Simulation summary

formula & case & functional & remark & segregation energy at the most stable site, relative to a substitutional site in bulk Al (negative = favorable segregation) [eV] \\
\hline
Ni at the fcc Al Σ5 (310)[001] symmetric tilt GB & 1 solute atom per 1.01 nm² & RPBE & the same calculation in r2SCAN missed its lab check; may depend on the cell's size & -0.81 \\